Calculated properties

FePd2Ni6 (C2/m, monoclinic), (0 1 0) surface, t_film = 5.3 Å by GGA-PBEsol => magnetic moment per atom 0.88 μ_B/atom
CoIn5 (I4/mcm, tetragonal), (1 0 0) surface, t_film = 3.5 Å by r²SCAN (remark: doubtful) => magnetic moment per atom 0.24 μ_B/atom
Ru3Co2Ni (P3m1, trigonal), (11-20) surface, t_film = 3.9 Å by DFT-LDA => magnetic moment per atom 0.70 μ_B/atom
TiSiO4, film with its surfaces parallel to the (010) planes, slab thickness of about 9 Å, indexed in the ordered cell, O atoms nearest the surface replaced with Se by HISS (remark: doubtful: the run may have ended in a false, metastable or unconverged electronic or spin state) => magnetic moment per atom 0.05 μ_B/atom
BaTiNiAs2 (I-4m2, tetragonal), (1 0 0) surface, t_film = 12.0 Å by r²SCAN+rVV10 => magnetic moment per atom 0.11 μ_B/atom
BaRuCoO5 (C2/c, monoclinic), (0 1 0) surface, t_film = 9.3 Å by HSE (remark: doubtful) => magnetic moment per atom 0.25 μ_B/atom
IrNi3 (P4/mmm, tetragonal), (1 1 0) surface, t_film = 7.3 Å by r²SCAN => magnetic moment per atom 0.82 μ_B/atom
MnFeCoNi (P3m1, trigonal), (11-20) surface, t_film = 6.1 Å by GGA-PBEsol (remark: doubtful: the cells may differ in a second way, such as a distortion that only some of them made, so their differences needn't come from the stated change) => magnetic moment per atom 1.74 μ_B/atom
TiNi3Al4 (I4/mmm, tetragonal) by r²SCAN => magnetic moment per atom 0.19 μ_B/atom
SrMnNiGe2 (I-4m2, tetragonal) by GGA-PBEsol => magnetic moment per atom 0.55 μ_B/atom
Ni3Cu (R-3m, rhombohedral), (11-20) surface, t_film = 7.4 Å by r²SCAN => magnetic moment per atom 0.50 μ_B/atom
Ta2CrS6 (C2/m, monoclinic), atomically thin sheet, 2 monolayers by GGA-PBEsol => magnetic moment per atom 0.28 μ_B/atom
Fe3Co2Pt (P-3m1, trigonal), (10-10) surface, t_film = 7.0 Å by r²SCAN => magnetic moment per atom 2.27 μ_B/atom
MnNiS4 (C2/m, monoclinic) by r²SCAN+rVV10 => magnetic moment per atom 0.47 μ_B/atom
GdFeO3-type BiMnO3, (1 0 0) surface, t_film = 5.6 Å by r²SCAN => magnetic moment per atom 0.80 μ_B/atom
Ag2CrGaF8 (Cmmm), (010) surface, 11.4 Å film by r²SCAN => magnetic moment per atom 0.25 μ_B/atom
CoCrP2 (Pmc21, orthorhombic), (0 1 0) surface, t_film = 11.5 Å by r²SCAN+rVV10 => magnetic moment per atom 0.50 μ_B/atom
Y3Fe2B2N3 (I4/mmm, tetragonal), (1 0 0) surface, t_film = 6.8 Å by GGA-PBEsol => magnetic moment per atom 0.30 μ_B/atom
MnAu2Ag6 (P-1, triclinic) by HISS => magnetic moment per atom 0.52 μ_B/atom
MoZnInF6 (P312, trigonal), (11-20) surface, t_film = 8.2 Å by r²SCAN+rVV10 => magnetic moment per atom 0.33 μ_B/atom
VRhAs (Pnma), (100) surface, 9.1 Å film by GGA-PBEsol => magnetic moment per atom 0.00 μ_B/atom
Hf2FePtSb2 (I-42d, tetragonal), (1 1 0) surface, t_film = 6.6 Å by vdW-DF-cx => magnetic moment per atom 0.09 μ_B/atom
MnNi2 (I41/amd, tetragonal) by r²SCAN => magnetic moment per atom 1.63 μ_B/atom
MgCr5Se8 (F-43m, cubic) by r²SCAN => magnetic moment per atom 1.14 μ_B/atom